DFT results

Within DFT-PBEsol, Co$_{2}$Ni$_{3}$ (C2/c, no. 15) is found to have a volume of 10.4 Å³ per atom.
Ir3Ni5 (Cmmm) was studied in DFT-PBEsol, where its volume equals 11.8 Å³ per atom.
PtLi$_{3}$NaO$_{4}$ (P1, no. 1) (Cm-ordered, unlike-pair fraction 54%) was studied in DFT-HSE06 (remark: doubtful: a missing or small moment may come from starting with too little spin, or none), where its calculated band gap equals 0.68 eV.
Be$_{2}$Pb$_{2}$S$_{3}$Se (R3m, no. 160) was studied in DFT-PBEsol, where its density equals 5.382 g/cm³, its mean distance to the nearest neighbour equals 2.378 Å, its lattice constant a equals 3.599 Å, its lattice constant c equals 50.14 Å and its mean distance from the Be site to its 6 nearest neighbours equals 2.841 Å.